DFT-r2SCAN predicts that Ca3 Hf2 N6 Zr1 [#12] has a 5d orbital population per Hf atom (occupied states) of 2.0, a VBM-referenced center of mass of the occupied Hf 5d partial DOS of -2.90 eV, a 4d orbital population per Zr atom (occupied states) of 2.1, a VBM-referenced center of mass of the occupied Zr 4d partial DOS of -2.90 eV, a 2p orbital population per N atom (occupied states) of 4.4 and a VBM-referenced center of mass of the occupied N 2p partial DOS of -2.26 eV.